Computed values

At the DFT-PBEsol level, the (001) surface of scheelite-type CaMoO₄ (I4₁/a) (5.7 Å film) shows a surface energy γ of 0.44 J m-2.

According to vdW-DF-C09, the (001) surface of PtCu₃Zn (C2/m) (16.5 Å film) has a surface energy γ of 2.09 J m-2.

At the PET-OMat-S (machine-learned potential) level, the (112̄0) surface of ScInAl (P6̄m2) (9.3 Å film) shows a surface energy γ of 0.81 J m-2.

According to DFT-HSE06, the (001) surface of Na₃Ca₂BiO₆ (Fddd) (14.9 Å film) has a surface energy γ of 0.97 J m-2.